Simulation summary

amorphous SiO2 with 4.1 OH per nm², C atom (in a molecule with no bond to the surface; bonded to 3 H and C) of intact adsorbed EtCOOH, coverage 0.69 per nm²
functional: PBEsol ΔSCF on r2SCAN+rVV10 geometries
remark: not checked against measurements; one small patch, and a learned potential made the glass; the surface is metastable, as it has a lower form
core-level C 1s binding-energy shift (relative to C bonded to 3 H and C in gaseous EtCOOH): -1.03 eV